DFT results

Crystal	Symmetry	System	Functional	Remark	Result
monoclinic HfO2	P21/c	F on O's site next to interstitial H, charge 0, at a 3-fold site of O, C1 symmetry, local vibrational mode: the 3rd highest of 3	r²SCAN	-	harmonic wavenumber 998 cm-1
β-ZrF4 (100) facet	-	reaction Zr* + 4 F* + 2 PMe3(g) → Zr vacancy + ZrF4(PMe3)2(g) at a top Zr atom (originally bonded to 6 F), 1.54 nm² cell	ωB97M-V//r²SCAN+rVV10	not checked against measurements	overall reaction energy per atom removed 1.92 eV
gaseous Fe(C4H6)	-	name: (butadiene)iron	ωB97M-V//ωB97X-D3(BJ)	not checked against measurements; spin-contaminated	vertical ionization energy 6.73 eV; vertical electron affinity 0.50 eV
gas-phase dissociative ionization e⁻ + Rh(allyl)(CO) → Rh(allyl)⁺ + CO + 2 e⁻	-	-	PBE0-D3(BJ)//ωB97X-D3(BJ)	not checked against measurements	thermochemical threshold energy at 0 K 8.98 eV
4H-SiC	-	Ni at an interstitial site, net spin 2 μB at charge +2 and 1 μB at charge +1, in a metastable form at charge +1	HISS	such barriers missed their lab check, and real ones can be far lower	classical capture barrier from the configuration-coordinate curves (hole capture at charge +1) 0.00 eV; Marcus capture barrier (hole capture at charge +1) 0.01 eV
gas-phase reaction ZnHI → Zn + HI	-	-	ωB97M(2)//PBE0-D3(BJ)	not checked against measurements	reaction enthalpy at 298 K 137.1 kJ/mol
La/Ta co-substituted Pca2₁ Hf0.5Zr0.5O2 (La on 6.25% of cation sites, Ta on 6.25% of cation sites)	-	(001) film at -2% biaxial strain, one quasi-random Hf14Zr14La2Ta2O64 cell, single domain, axis 1 the long one and 3 along the polarization as counted from fluorite	GGA-PBEsol	not checked against measurements	elastic constant C44 83 GPa; elastic constant C55 89 GPa; elastic constant C66 134 GPa
amorphous InGaZnO4 of low density (4.75 g/cm³)	-	Ga atom (bonded to 4 O; 3.70 Å from the defect) at an O vacancy holding two H (charge +2; as one H on metal and a hydroxyl; the missing O was bonded to 1 In, 1 Ga and 1 Zn; nearest metals Ga at 1.8 Å, In at 2.1 Å, Zn at 2.6 Å, Ga at 3.1 Å and Zn at 3.8 Å)	r²SCAN	such values missed their lab check; a learned potential made the glass	quadrupole coupling C_Q of ⁷¹Ga 21.5 MHz; field-gradient asymmetry η 0.81
β-Si3N4 (0001) with surface densities of 6.0 nm⁻² for NH2 and 6.0 nm⁻² for NH	-	surface N atom (bonded to 2 H, and to O of the adsorbate; accepting an H bond from N; 0.6 Å above the adsorbate-free surface's top heavy atom) beside reacted atomic O (turned into H2NO (with NH2 from the slab, on Si)), coverage 0.67 per nm²	r²SCAN on r²SCAN+rVV10 geometries	other products may be lower	Bader charge of N (ground state) -0.63 e
hydroxylated (0001) surface of α-Al2O3 with a bridging OH density of 15.3 nm⁻²	-	B atom (in BCl; bonded to Cl, and to 2 O of the surface) of the adsorbed product of the step O-H* + O-BCl2* → (O)2BCl* + HCl (earlier: BCl3 binds at O-H and loses Cl as HCl), coverage 0.73 per nm²	r²SCAN+rVV10	the product may have lower forms	bond length B-Cl 1.79 Å; shortest bond length B-O (to the surface) 1.34 Å; longest bond length B-O (to the surface) 1.37 Å; height above the adsorbate-free surface's top heavy atom 0.7 Å
EtSH adsorbed on α-quartz SiO2(0001) with 9.7 geminal silanols per nm²	-	coverage 0.70 per nm², intact	RPBE-D3//r²SCAN+rVV10	the same calculation in r2SCAN+rVV10 missed its lab check	adsorption energy (negative if bound) -0.35 eV
an isolated pair of neutral As and W atoms	-	lowest electronic state found, relative to the separate atoms	scalar-relativistic CCSD(T)	not checked against measurements; lacks spin-orbit coupling, which matters here	interaction energy (1.8 Å apart) 0.776 eV; interaction energy (2 Å apart) -2.577 eV; interaction energy (2.2 Å apart) -3.370 eV
bare TiN(100) surface relative to an amorphous Si3N4 surface with NH2 and NH densities of 4.3 and 4.3 nm⁻²	-	initial uptake of RuO4 after the inhibitor pyridine (100 Pa; a full layer wherever it stays), precursor at 10 Pa	transition-state theory on optB88-vdW//r²SCAN+rVV10 (no better than guessing on published processes)	r2SCAN+rVV10 missed its lab check on sticking probabilities; first steps on ideal surfaces, not a film's selectivity; one patch of a glass that a learned potential made; the limits are for a further step that takes 1 s or no time; the slab has a lower form; this approach missed its lab check on selectivity; uptake on TiN(100) may be too high	lower limit of log10 of the uptake rate on TiN(100) over that on Si3N4 (350 °C) 6.7; upper limit of log10 of the uptake rate on TiN(100) over that on Si3N4 (350 °C) 8.4
Mg at the Σ5 (210)[001] symmetric tilt grain boundary in fcc Ir	-	substituting for Ir, 1.21 solute atoms per nm²	r²SCAN	-	shortest Mg-Ir distance 2.85 Å; Bader charge of the Mg solute 1.65 e; expansion normal to the boundary, relative to the clean one 0.03 Å
Al3Sc	Pm-3m	free-standing 0.71 nm thick (111) film, 3 atomic layers, with 3.5 F atoms/nm² adsorbed in an ordered layer on the top face	PBEsol on rescaled r²SCAN geometries	not checked against measurements	adsorption energy per F atom (against ½ F2, negative if bound, without zero-point energy) -4.47 eV
gas-phase ion-pair formation e⁻ + SeH(OMe) → SeH⁻ + OCH3⁺ (rearranged) + e⁻	-	-	ωB97M-V//ωB97X-D3(BJ)	not checked against measurements	thermochemical threshold energy at 0 K 7.16 eV
gas-phase ion-pair formation e⁻ + SiEt(OMe) → SiEt⁺ + OCH3⁻ + e⁻	-	-	B2GP-PLYP-D3(BJ)//ωB97X-D3(BJ)	not checked against measurements	thermochemical threshold energy at 0 K 9.95 eV
(2×1)-reconstructed Ge(100) surface with each dimer atom capped by a single H	-	band of the skeletal bend at N bonded to two C and Hf (mixed with the torsion of CH3 bonded to C; skeletal bend at Hf bonded to Ge and three N; the 3rd highest in wavenumber of 3 such; one mode per cell) at the reacting site after the step Ge-H* + Hf(NEtMe)4 → Ge-Hf(NEtMe)3* + HNEtMe, 1.3 nm² cell	r²SCAN+rVV10	the product may have lower forms	share of the named motion in the band 37 %
orthorhombic BaZn5	Cmcm	r2SCAN structure, axes c < b < a	r²SCAN + spin-orbit coupling	-	ballistic conductance per area (across the (111) plane) 0.414 ×10¹⁵ S/m²
hydroxylated (-111) surface of monoclinic ZrO2 with 4.5 bridging OH groups per nm²	-	C atom (in C9H24HfN3; bonded to 3 H and C; one of 3 alike) of the adsorbed product of the step O-H* + Hf(NEtMe)4 → O-Hf(NEtMe)3* + HNEtMe, coverage 0.75 per nm²	r²SCAN on r²SCAN+rVV10 geometries	the product may have lower forms	Bader charge of C (ground state) -0.05 e; Bader charge of C (with the core hole, counting its charge) -1.09 e; adsorbate's gain of Bader electrons with the core hole (which overstates the charge transfer) 0.14; range of the initial-state C 1s shifts over the like atoms (highest less lowest) 0.30 eV
cubic BAs	F-43m	interstitial Li, in the lowest form on its migration path	r²SCAN	not checked against measurements	isotropic principal value of the elastic dipole (positive if it expands the crystal) (charge +1, Fermi level at the valence band top) 6.7 eV
HF* dissociation into F* and H* on the Si-terminated (10-11) surface of hexagonal MoSi2	-	-	optB88-vdW//rev-vdW-DF2	not checked against measurements	reaction energy (each species adsorbed separately) -1.50 eV
gas-phase reaction AlH2(SiH3) → AlH + SiH4	-	-	PBE0-D3(BJ)	-	magnitude of the transition state's imaginary frequency 429 cm-1; Al-H distance in the transition state (breaking bond) 1.790 Å; Al-Si distance in the transition state (breaking bond) 2.435 Å; Si-H distance in the transition state (forming bond) 1.786 Å
the gas-phase reaction Sn(nacnac)2 → Sn(nacnac) + nacnac	-	nacnac: N,N'-dimethyl-2,4-pentanediiminato	a collision-limit estimate on PBE0-D3(BJ)	not checked against measurements	log10 of an upper bound on the high-pressure rate constant in s⁻¹ (200 °C) -8.5; log10 of an upper bound on the high-pressure rate constant in s⁻¹ (300 °C) -3.2; log10 of an upper bound on the high-pressure rate constant in s⁻¹ (400 °C) 0.5